DFT results

The (11-20) surface of MgCrF6 [P312] (4.8 Å film) was studied in r²SCAN, where its ionisation energy equals 8.55 eV.

Within r²SCAN+SOC, a sheet of InAt3 [C2/m] (2 layers) is found to have an ionisation energy of 5.12 eV.

The (100) surface plane of Bi₂RbCsS₄ [C2] (11.8 Å thick) was studied in HSE, where its ionisation energy equals 5.42 eV.

The (010) surface plane of Al₃PAs₂ [Imm2] (17.9 Å thick) was studied in GGA-PBEsol, where its ionisation energy equals 5.44 eV.

Within HSE06@PBE, the (100) surface plane of tetragonal AuCsBr₃ perovskite [I4/mmm] (7.6 Å thick) is found to have an ionisation energy of 7.02 eV.

A sheet of C2N2H5Cl [Cmc21] (2 layers) was studied in rev-vdW-DF2 (remark: doubtful), where its ionisation energy equals 7.37 eV.

A sheet of Sn3ZnO4 [Amm2] (3 layers) was studied in BEEF-vdW (remark: doubtful), where its ionisation energy equals 4.23 eV.

Within GGA-PBEsol, the (010) surface plane of Cd₃S₂Se [Fdd2] (12.5 Å thick) is found to have an ionisation energy of 5.89 eV.

The (001) surface plane of orthorhombic perovskite barium hafnium sulfide (13.8 Å thick) was studied in r²SCAN, where its ionisation energy equals 5.99 eV.

A sheet of TiMo2S6 [Cm] (1 layer) was studied in LDA, where its ionisation energy equals 6.40 eV.

The (101) surface plane of Zn₂SrAs₂ [I4/mmm] (11.5 Å thick) was studied in r²SCAN, where its ionisation energy equals 4.69 eV.

Within r²SCAN+D3(BJ), the (112̄0) surface plane of PtRbO₆I [P312] (7.8 Å thick) is found to have an ionisation energy of 6.32 eV.